Calculated properties

| Formula | System | Method | Remark | Arrhenius activation energy of the reaction from the adsorbed state (250 °C) [eV] | Log10 of the rate constant of the reaction from the adsorbed state in s⁻¹ (250 °C) | Log10 of the reverse rate constant in s⁻¹ (250 °C) | Log10 of the reaction probability per collision (250 °C) |
|---|---|---|---|---|---|---|---|
| amorphous Si3N4 with 4.3 NH2 and 4.3 NH per nm² | reaction N-H* + Ru(EtCp)2 → N-Ru(EtCp)* + EtCpH (Ru(EtCp)2 = bis(ethylcyclopentadienyl)ruthenium) at a full inhibitor layer of butanoic acid (bound by nPrCOOH + NH2* → C4H7O2* + NH3; 4.3 per nm²), less one molecule per cell,, 1.16 nm² cell, gas at 10 Pa | transition-state theory on HSE06-D3(BJ)//r2SCAN+rVV10 | not checked against measurements; an unconfirmed saddle; its edge-sharing tetrahedra may be unusually reactive; one patch of a glass that a learned potential made; the slab has a lower form; with estimated vibrations | 4.16 | -27.1 | 1.3 | -39.0 |